DFT results

Formula, Space group, Theory, Remark, Formation energy from the elements [eV atom⁻¹]
CaRhSi, P4/nmm, optB88-vdW, doubtful: it includes the strain energy of another functional's geometry, -0.85